Computed values

HSE06 run on Fr2RbAgF6 (Fm-3m) finished: calculated E_gap = 3.1 eV
HSE06 run on Bi3AlSe6 (Cmc21) finished: calculated E_gap = 1.5 eV
HSE06 run on Ba3FeF9 (Pnma) finished: calculated E_gap = 5.3 eV
r2SCAN run on MgZr2Cu6 (P6/mmm) finished: calculated E_gap = 0.0 eV